Calculated properties

Calculations on the In_Mg defect in Mg1 Rh1 Y2 (P4/mmm, tetragonal) (1 in every 8 substituted) with PET-OMat-S (machine-learned potential) yield an energy of substitution of -1.02 eV.

With r²SCAN, we obtain for a (11-20) slab of RuO3 (ruthenium(VI) oxide) (P6322, hexagonal) (7.1-Å-thick slab) a density of electronic states g(E) within roughly 0.2 eV on either side of the Fermi level of 0.558 states/eV per atom.

With r2SCAN+D3(BJ), we obtain for a neutral In-on-Ga antisite (site 2 of 5) in InGa5P2As4 (Cm) (36-atom cell) a calculated maximum gap around the Fermi energy of 0.969 eV and a calculated electronic gap between occupied and empty levels of 0.969 eV.

With r²SCAN, we obtain for the (11-20) surface of V2O3 (R-3) (9.5 Å film) (remark: doubtful) an E_surf of 1.40 J/m².

Calculations on the Cl_O defect (site 2 of 5) in Cr2 H4 K2 Mg1 O10 (P-1, triclinic) (1 in every 20 substituted) with AM05 (remark: doubtful) yield a calculated maximum gap around the Fermi energy of 2.601 eV.

Calculations on C1 Ga1 Ti3 (P4/mbm, tetragonal) with GGA-PBEsol yield a lowest optical-branch frequency at the BZ center (negative for an imaginary mode) of 96.87 cm⁻¹.

With HSE, we obtain for a (010) slab of Ge1 Hf1 N2 O1 (Cc, monoclinic) (12.3-Å-thick slab) a calculated smallest valence-to-conduction band gap at the same k-point of 2.982 eV.

With MACE-MPA-0+D3(BJ) (machine-learned potential), we obtain for the Cd_Ge defect in GeS2 (germanium disulphide) (I-42d, tetragonal) (1 in every 10 substituted) an energy of substitution of 1.78 eV.

Calculations on Hg1 I1 In1 Te1 (P3m1, trigonal) with MACE-MPA-0+D3(BJ) (machine-learned potential) yield an elastic modulus C44 of 8.62 GPa and a ν (Hill average) of 0.273.

With HSE12s, we obtain for a (110) slab of C1 Cl1 O2 Pb1 (C2/m, monoclinic) (12.4-Å-thick slab) a calculated smallest valence-to-conduction band gap at the same k-point of 4.775 eV.

With HSE, we obtain for Au1 Cu1 In4 (P4/mmm, tetragonal) a density of electronic states g(E) within roughly 0.2 eV on either side of the Fermi level of 0.298 states/eV per atom.

Calculations on the Vac_Al^0 defect (site 2 of 2) in Al4 Mg2 O18 Si5 (Cccm, orthorhombic) (58-atom supercell) with GW (G0W0 from r2SCAN) yield a calculated maximum gap around the Fermi energy of 2.952 eV and a calculated electronic gap between occupied and empty levels of 2.671 eV.

Calculations on CaMgGa2Al (I-4m2) with MS0 yield a density of electronic states g(E) within roughly 0.2 eV on either side of the Fermi level of 0.234 states/eV per atom.

Calculations on BaCaSn (Pnma) with HISS yield a calculated bandgap energy of 0.71 eV.

Calculations on HfPdCu (P4/nmm) with GAM yield a density of electronic states g(E) within roughly 0.4 eV on either side of the Fermi level of 0.436 states/eV per atom.

Calculations on a (110) slab of Ag3 Cu1 (P4/mmm, tetragonal) (8.0-Å-thick slab) with SevenNet-l3i5 (machine-learned potential) yield an E_surf of 0.86 J/m².

Calculations on a (001) slab of YP5 (yttrium pentaphosphide) (P21/m, monoclinic) (10.3-Å-thick slab) with r2SCAN+rVV10 yield an E_surf of 1.73 J/m².

Calculations on a sheet of C1 Se1 Ta2 Te1 (P3m1, trigonal) (1L) with LDA yield a density of electronic states g(E) within roughly 0.2 eV on either side of the Fermi level of 0.192 states/eV per atom.

Calculations on a sheet of Ag1 Cl3 Co1 (Cmc21, orthorhombic) (1L) with r2SCAN+rVV10 (remark: not the ground state; doubtful: it includes the strain energy of another functional's geometry) yield a heat of formation of -0.83 eV atom⁻¹.

With GGA-PBEsol, we obtain for a (11-20) slab of Al1 H1 Rb1 Sb1 (R3m, rhombohedral) (8.7-Å-thick slab) an ionization energy of 3.79 eV.

With r²SCAN, we obtain for In5 Sc1 Ti4 (P4/mmm, tetragonal) a volume per atom of 19.6 Å³ per atom.

Calculations on the Vac_Hf^0 defect in Al1 Fe4 Hf1 (F-43m, cubic) (pure-element reservoirs, 24-atom supercell) with SCAN+rVV10 (remark: doubtful: it includes the strain energy of another functional's geometry) yield a ΔEf of 4.22 eV.

With r2SCAN+D3(BJ)-ATM, we obtain for the Vac_Pd^0 defect in As1 Pd1 Y1 (P31m, trigonal) (27-atom supercell) a calculated electronic gap between occupied and empty levels of 0.000 eV.

With GGA-PBEsol, we obtain for the Vac_S^0 defect in rock-salt lanthanum monosulphide (Fm-3m, cubic) (32-atom supercell) a density of electronic states g(E) within roughly 0.4 eV on either side of the Fermi level of 0.601 states/eV per atom.

With GGA-PBEsol, we obtain for a (11-20) slab of Ag2 Co3 Cu2 (R3m, rhombohedral) (3.9-Å-thick slab) a mean nearest-neighbour distance of 2.407 Å, a film thickness measured between the outermost atomic centers of 2.986 Å and a shortest interatomic distance of 2.099 Å.

With r2SCAN+D3(BJ)+SOC, we obtain for the (11-20) surface of AgAuPdSn (P3m1) (4.6 Å film) (remark: doubtful) a density of electronic states g(E) within roughly 0.2 eV on either side of the Fermi level of 0.375 states/eV per atom.

Calculations on a (001) slab of C1 O2 Ti6 (Pnnm, orthorhombic) (8.9-Å-thick slab) with GGA-PBEsol yield a work function Φ of 3.19 eV.

Calculations on the (010) surface of Cs2LiSb (Cmcm) (8.7 Å film) with HISS yield a calculated bandgap energy of 0.74 eV.

With HSE, we obtain for N16 Re1 Si11 (P1, triclinic) a unit-cell parameter a of 5.697 Å, a cell length b of 7.782 Å and a c-axis length of 7.785 Å.

Calculations on Ag5 Al4 Ni3 Ti4 (P-43m, cubic) with SevenNet-0 (machine-learned potential) yield a heat of formation of -0.22 eV atom⁻¹.

Calculations on Cd2 Mg1 O4 Zn1 (Cmmm, orthorhombic) with MACE-MPA-0 (machine-learned potential) yield a bulk modulus B of 113 GPa.

With GGA-PBEsol, we obtain for a (100) slab of B2 C1 Co2 Gd1 (I4/mmm, tetragonal) (5.3-Å-thick slab) a density of electronic states g(E) within roughly 0.2 eV on either side of the Fermi level of 0.627 states/eV per atom, a spin polarization around the Fermi energy of 4.70 % and a maximum local spin moment of 6.781 μ_B.